At the LDA level, rhombohedral InSc2AlO6 [R3] (biaxially strained by +1.5% in the (0001) plane, cell otherwise fixed) shows an avg. NN distance r_NN of 1.979 Å, a minimum distance from Sc to its nearest neighbors of 2.035 Å and a first-shell Sc bond distance (max.) of 2.196 Å.

According to GFN1-xTB (tight binding), trigonal Ga2AlAs3 [P3m1] (-1.5% isotropic strain within the (0001) plane) has a lowest zone-center optical phonon frequency (negative if imaginary) of 41.35 cm^-1.

At the r²SCAN level, InAl3P2As2 [Pmm2] (at 1 GPa) shows a unit-cell edge length a of 3.988 Å, a length of lattice vector b of 4.001 Å, a c-axis lattice parameter of 11.32 Å, a density of 3.745 g/cc, an avg. NN distance r_NN of 2.417 Å and a minimum distance from Al to its nearest neighbors of 2.377 Å.

At the r²SCAN level, orthorhombic ReMoO6 [Amm2] shows a calculated band gap of 0.0 eV.

According to GGA-PBEsol, rhombohedral ZrW3TiC5 [R3m] (external pressure of 12 GPa) has a (V − V_0)/V_0 of -3.352 %.

At the GLLB-SC level, monoclinic ordered GaP0.5As0.5 [Cm] (biaxially strained by -3% in the (100) plane, cell otherwise fixed) shows a conduction-band effective mass of 0.36 mₑ.

According to PET-OMAD-S (machine-learned potential), YSc2In2N5 [R-3m] (+0.8% biaxial strain in the (0001) plane) has a ΔE vs. the undeformed cell of 1.901 meV per atom and a direction-averaged in-plane stress σ_ip (positive for tension) of 3.059 GPa.

At the PW91 level, VBO3 [R-3c] (on the lattice of AlBO3) shows a calculated band gap of 0.0 eV.

According to revPBE, trigonal HgZnSTe [P3m1] (-0.75% isotropic strain within the (0001) plane) has a mean atomic volume of 29 Å^3/atom.

At the HSE06@PBE level, tetragonal ZrO2 (uniaxially strained by -0.8% along [100]) shows a calculated band gap of 6.1 eV. Measurements on unstrained ZrO2 (tetragonal, P42/nmc) find a band gap of 5.8 eV.

According to PET-OMat-S (machine-learned potential), Bi [P4/nmm] (remark: without LO-TO splitting) has a highest phonon wavenumber at q = 0 (without LO–TO splitting) of 60 cm^-1. Experimentally, Bi (phase not stated) has a highest zone-centre phonon of 97 cm⁻¹ (single crystal, A1g mode, Raman spectroscopy).

According to GGA-PBEsol, tetragonal ordered Ge0.5Si2.5N4 [I-4] (-1% isotropic strain within the (110) plane) has a mean atomic volume of 10 Å^3/atom.